DFT results

LAK on r2SCAN geometries gives an O atom (bonded to 2 Ga and 1 Zn; 3.91 Å from the defect) at an O vacancy (charge +2; the missing O was bonded to 2 Ga and 1 Zn; nearest metals Ga at 2.1 Å, Ga at 2.7 Å, Zn at 2.7 Å, Ga at 3.4 Å and Zn at 3.9 Å) in a-InGaZnO₄ (cooling rate 270 K/ps) (remark: such values missed their lab check; a learned potential made the glass) a quadrupole coupling C_Q of ¹⁷O of 4.95 MHz.
HSEsol predicts that N on O's site next to interstitial H in alpha-Al2O3 (R-3c) (in its lowest form at each charge) (remark: the supercell may bias an open shell's anisotropy; not checked against measurements) has a slope of the formation energy with tensile biaxial strain in the (001) plane (charge +1, Fermi level at the valence band top) of 34 meV/%, a slope of the formation energy with tensile strain under uniaxial stress along [100] (charge +1, Fermi level at the valence band top, minimum over orientations) of -11 meV/% and a slope of the formation energy with tensile strain under uniaxial stress along [100] (charge +1, Fermi level at the valence band top, maximum over orientations) of 26 meV/%.
DFT-r2SCAN predicts that a Si_3≡Si• centre near the interface of SiO₂ on Si₀.₇₅Ge₀.₂₅(001) strained to Si (0.8 Å into the Si0.75Ge0.25 from interface 2, total charge 0, reaction: Si• + HF → Si-F + H) (remark: one path at one site in one model; the released atom ends up bonded, not free; not checked against measurements) has an energy of the initial state relative to the neutral dangling bond alone and HF in the gas of -0.13 eV, an energy of the transition state relative to the neutral dangling bond alone and HF in the gas of 0.90 eV and a reaction energy from separated reactants to separated products of 0.35 eV.
r2SCAN ΔSCF predicts that the complex formed by a substitutional Al impurity and a substitutional Zn impurity in diamond cubic Si (Fd3̄m) (charge -1, atom: Si with 1 Zn at 2.32 Å and 3 Si at 2.33 to 2.37 Å, 2.3 Å from the defect) (remark: such values missed their lab check; one k-point can split like atoms by about 0.3 eV; the frozen core may make Si's shifts 10 to 20% too large) has a core-level Si 2p binding-energy shift (relative to the perfect crystal) of -0.86 eV, an initial-state part of the Si 2p shift (relative to the perfect crystal) of -0.80 eV and a final-state (screening) part of the Si 2p shift (relative to the perfect crystal) of -0.06 eV.
DFT (LDA) gives m-ZrO₂ (space group P21/c) with substitutional Al at 3.12% and Sc at 3.12% of cation sites plus charge-compensating vacancies at 1.56% of O sites (stress-free, one quasi-random Zr30AlScO63 cell) a mean static permittivity (at fixed strain) of 19.4, a lowest principal static permittivity (at fixed strain) of 16.2, a middle principal static permittivity (at fixed strain) of 20.3 and a highest principal static permittivity (at fixed strain) of 21.6.
HISS gives the V_O+H complex in a-GaZnO with Ga:Zn = 1:1 (remark: a learned potential made the glass; not checked against measurements) a standard deviation over sites of the lowest single-hop barrier (charge +1, from H on metal to a hydroxyl) of 0.30 eV and a standard deviation over sites of the lowest single-hop barrier (charge +1, H moves among the metals) of 0.91 eV.
HSE06 (relaxed in HSE06) gives interstitial hydrogen in amorphous In₂O₃ (mean over samples) (remark: a learned potential made the glass; the activation energy is too high, to judge by measurements) a long-range migration barrier from the deepest site (charge +1) of 1.33 eV.
optB88-vdW//rev-vdW-DF2 predicts that the reaction Si2H6* → 2 SiH3* on Mo(110) precovered with 7.1 F per nm² (1.12 nm² cell) (remark: the same calculation in rev-vdW-DF2 missed its lab check on clean surfaces' barriers; the layer rearranges into a higher form than its reference, and a lower one may exist; further bonds break past the saddle) has an energy of the transition state relative to the gas-phase reactant of -1.93 eV.
r2SCAN-D4//ωB97X-D3(BJ) predicts that the gas-phase dissociative ionization e⁻ + AlMe2(CH2SiMe3) → AlMe2⁺ + CH2SiMe3 + 2 e⁻ (remark: not checked against measurements) has a thermochemical threshold energy at 0 K of 9.60 eV.
DFT-r2SCAN gives an O atom (bonded to 2 In and 1 Ga; 3.64 Å from the defect) at an O vacancy holding one H (charge +1; as H on metal; the missing O was bonded to 4 In; nearest metals In at 1.9 Å, In at 2.3 Å, In at 2.3 Å, In at 2.4 Å and In at 3.8 Å) in amorphous In-Ga-Zn oxide (In:Ga:Zn = 5:1:6) (remark: such values missed their lab check; a learned potential made the glass) a quadrupole coupling C_Q of ¹⁷O of 3.74 MHz and a field-gradient asymmetry η of 0.34.
transition-state theory on HSE06-D3(BJ)//r2SCAN+rVV10 predicts that bis(cyclopentadienyl)dimethylhafnium adsorbed on a full inhibitor layer of trimethoxy(propyl)silane (bound by Si(nPr)(OMe)3 + H* → SiC5H13O2* + CH4O; 2.8 per nm²) on amorphous SiO₂ surface with an OH density of 4.1 nm⁻² (1.45 nm² cell) (remark: not checked against measurements; one patch of a glass that a learned potential made; the slab has a lower form; with estimated vibrations) has a log10 of the rate constant of molecular desorption in s⁻¹ (150 °C) of 11.5 and a log10 of the rate constant of molecular desorption in s⁻¹ (250 °C) of 12.7.
transition-state theory on optB88-vdW//r2SCAN+rVV10 gives the reaction SiH3(nBu) → SiH2(nBu)* + H* (SiH3(nBu) = butylsilane) on bare W(110) surface (1.13 nm² cell, gas at 10 Pa) (remark: r2SCAN+rVV10 missed its lab check on sticking probabilities; an upper limit; no saddle was found) a log10 of the net rate per site in s⁻¹, ignoring competing reactions (150 °C) of 4.4, a log10 of the net rate per site in s⁻¹, ignoring competing reactions (250 °C) of 4.4, a log10 of the net rate per site in s⁻¹, ignoring competing reactions (350 °C) of 4.4 and a log10 of the net rate per site in s⁻¹, ignoring competing reactions (450 °C) of 4.3.
transition-state theory on rev-vdW-DF2//r2SCAN+rVV10 predicts that the reaction Ru(tmm)(CO)3 → Ru(tmm)(CO)2* + CO (Ru(tmm)(CO)3 = tricarbonyl(trimethylenemethane)ruthenium) at a full inhibitor layer of 3-hexyne (bound by hexyne + H* → C6H11*; 3.0 per nm²), less one molecule per cell, on hydroxylated m-ZrO₂(1̄11) slab carrying 4.5 bridging OH per nm² (1.33 nm² cell, gas at 10 Pa) (remark: not checked against measurements; an unconfirmed saddle; the reference layer relaxed to a lower form; the separated products may be too high; with estimated vibrations) has a log10 of the net rate per site in s⁻¹, ignoring competing reactions (150 °C) of -21.3, a log10 of the net rate per site in s⁻¹, ignoring competing reactions (250 °C) of -17.4 and a log10 of the net rate per site in s⁻¹, ignoring competing reactions (350 °C) of -14.7.
r2SCAN+rVV10 gives an O atom (bonded to O, and to Co of the surface) of intact adsorbed O2 on pristine Co(0001) (coverage 1.19 per nm²) (remark: at best metastable, as a reacted form is lower) a bond length O-O of 1.49 Å, a bond length O-Co (to the surface) of 1.78 Å and a height above the adsorbate-free surface's top heavy atom of 1.9 Å.
DFT-r2SCAN predicts that 1/6[112̄](111) slip in ZnTe (F4̄3m) (in the glide set, under 2% tensile biaxial strain in the plane) has a slip vector length of 2.546 Å.
harmonic transition-state theory on rev-vdW-DF2 predicts that the reaction Mo(CH3NCH2)* → Mo* + CH3NCH2* on Si-terminated hexagonal MoSi2(10-11) (remark: this method missed its lab check on barriers; the surface itself rearranges) has a log10 of the forward rate constant in s⁻¹ (200 °C) of 0.9, a log10 of the forward rate constant in s⁻¹ (300 °C) of 2.9, a log10 of the forward rate constant in s⁻¹ (400 °C) of 4.3 and a log10 of the backward rate constant in s⁻¹ (300 °C, per site at unit coverages) of 5.0.
rev-vdW-DF2//r2SCAN+rVV10 predicts that the reaction H2S(g) → SH* + H* (dissociative adsorption; SH goes to the In atom and H to the P atom) at two bonded surface atoms (bare In and bare P) on pristine InP(110) (1.47 nm² cell) (remark: r2SCAN+rVV10 missed its lab check on barriers) has an activation barrier (from the adsorbed state) of 0.84 eV, a transition-state energy (relative to the separated reactants) of 0.02 eV and a reverse barrier of 1.06 eV.
harmonic transition-state theory on rev-vdW-DF2 predicts that the elementary step CCO* + * → C2* + O* on Rh(111) (remark: this method missed its lab check on barriers) has a log10 of the forward rate constant in s⁻¹ (200 °C) of -15.8, a log10 of the forward rate constant in s⁻¹ (300 °C) of -11.0, a log10 of the forward rate constant in s⁻¹ (400 °C) of -7.6 and a log10 of the backward rate constant in s⁻¹ (300 °C, per site at unit coverages) of -2.2.
In the lab, Cd (P63/mmc) shows a = 2.979, c = 5.617 Å (hcp, 298 K). DFT-PBEsol predicts that hcp Cd (P63/mmc) has a lattice constant a of 2.957 Å and a lattice constant c of 5.541 Å.
HSE06 on r2SCAN geometries predicts that an H atom (of a hydroxyl; nearest O at 1.019 and 1.52 Å; its O has Ga at 1.85 Å (which has 4 O), Ga at 1.97 Å (5 O)) at interstitial H (charge -1; as a hydroxyl; nearest metals Ga at 2.5 Å, Ga at 2.5 Å, Ga at 2.7 Å, Ga at 3.0 Å and Ga at 3.1 Å) in amorphous indium-gallium oxide (1:5 In:Ga) (remark: such values missed their lab check, which had only other elements; a learned potential made the glass; metals trap two of the electrons, and in HSE06 such forms are almost never as stable as charge +1; includes a lasting rearrangement of the glass) has a quadrupole coupling C_Q of ²H of 0.153 MHz and a field-gradient asymmetry η of 0.16.
scalar-relativistic r2SCAN gives the Ru + Ba system (two neutral atoms in free space) (lowest electronic state found, classical scattering by the repulsive part of the potential, Ba striking Ru at rest, by laboratory energy) (remark: not checked against measurements) a nuclear stopping cross section (at 236 eV) of 591 eV Å², a nuclear stopping cross section (at 708 eV) of 1200 eV Å², a nuclear stopping cross section (at 2359 eV) of 2290 eV Å² and a nuclear stopping cross section (at 7076 eV) of 3720 eV Å².
ωB97M-V//ωB97X-D3(BJ) gives the gas-phase dissociative electron attachment e⁻ + GeMe2F → GeMe2 + F⁻ (remark: not checked against measurements; a structure keeps a stray imaginary mode) a thermochemical threshold energy at 0 K of 0.97 eV.
detailed balance with unit sticking on rev-vdW-DF2 predicts that CH3CHNCH3 adsorbed on Al-terminated RuAl(100) (remark: this method missed its lab check on binding energies) has a log10 of the desorption rate constant in s⁻¹ (200 °C) of 3.4, a log10 of the desorption rate constant in s⁻¹ (300 °C) of 5.9 and a log10 of the desorption rate constant in s⁻¹ (400 °C) of 7.7.
DFT-HSE06 gives a W interstitial in zinc-blende AlP (F4̄3m) (remark: a lower state may be missing; this method missed its lab check on levels) an emission width at 300 K (hole capture at charge 0) of 0.26 eV.